Simulation summary

Q: What does DFT (PBEsol) give for a gold dopant on a zinc site (Au(Zn)) in rhombohedral GaInZnO4 (space group R3m, No. 160) (ordered approximant, net defect charge +1 e) (remark: its small supercell probably lowers the symmetry)?
A: The minimum principal value of the onsite force-constant tensor Φii of the gold atom is 7.5 eV/Å², the on-site force constant of Au along the intermediate principal axis is 30.4 eV/Å² and the maximum principal value of the onsite force-constant tensor Φii of the gold atom is 33.9 eV/Å².

Task: estimate the r2SCAN meta-GGA result for Au on Al's site in alpha-Al2O3 (space group R-3c) (charge -2, Au relaxed off the site).
Answer: minimum principal value of the onsite force-constant tensor Φii of the gold atom 6.7 eV/Å², on-site force constant of Au along the intermediate principal axis 16.9 eV/Å² and maximum principal value of the onsite force-constant tensor Φii of the gold atom 16.9 eV/Å²